Calculated properties

| compound | symmetry | functional | DOS within ~0.4 eV of E_F [states/eV per atom] |
|---|---|---|---|
| LaBi2GaBr3 | P4/mmm | GGA-PBE | 0.501 |